Simulation summary

* ordered Ta₁.₅Nb₁.₅C₂N in Pm, No. 6, +4.5% strain applied along the [001] axis: GGA-PBE unit cell dimension a 5.286 Å, lattice parameter b 2.944 Å, c 9.441 Å, calculated density 10.14 g/cm^3, mean NN distance 2.131 Å, minimum distance from Nb to its nearest neighbors 2.064 Å
* InB₂N₃ in R3̄c, No. 167: rev-vdW-DF2 lowest optical-branch frequency at the BZ center (negative for an imaginary mode) -30.58 cm-1